[r2SCAN+SOC] Zr4Au4AlGa3 (P-43m), +3% uniaxial strain along [001]: V/N = 20.7 Å³ per atom
[PET-MAD-S 1.6+D3(BJ) (machine-learned potential)] Zn2Hg4SSe5 (P3m1, #156): isotropic shear modulus μ (Hill approximation) = 16.59 GPa, Young's modulus (Voigt–Reuss–Hill average) = 45.14 GPa, second-order elastic constant C11 = 72.61 GPa, second-order elastic constant C12 = 42.52 GPa, second-order elastic constant C13 = 38.74 GPa, second-order elastic constant C33 = 104.3 GPa
[MACE-MPA-0+D3(BJ) (machine-learned potential)] CaY2O4 (Fd-3m, #227): aggregate compressional wave velocity V_P = 6.308 km/s, S-wave velocity of the polycrystalline material = 3.148 km/s, Θ_D (elastic) = 418.1 K
[DFT-PBEsol] CrN (I4/mmm, #139), -1% uniaxial strain along [100]: net magnetic moment μ = 0.00 μB/atom
[PBEsol+DMFT] Ca2MnS3 (P-3m1, #164) (remark: not the ground state): max. long-lived d moment (PM state) = 4.788 μB, instantaneous d-shell moment (maximum over sites) = 4.810 μB
[DFT-PBEsol] HfAu4Zn (C2/m, #12): electronic density of states near the Fermi level (within about 0.2 eV) = 0.303 states/eV per atom, isotropic shear modulus μ (Hill approximation) = 43.97 GPa, Young's modulus (Voigt–Reuss–Hill average) = 120.7 GPa, ν_VRH = 0.373, aggregate compressional wave velocity V_P = 3.602 km/s, S-wave velocity of the polycrystalline material = 1.621 km/s
[DFT-PBEsol] Hf3ZrFe4 (I4/mmm, #139), I4/mmm order with 50% unlike pairs: V/N = 14.9 Å³ per atom
[PBEsol+DMFT] Ru3Ni2 (R-3m): max. long-lived d moment (PM state) = 0.257 μB, instantaneous d-shell moment (maximum over sites) = 1.593 μB, mass enhancement m*/m = 1.645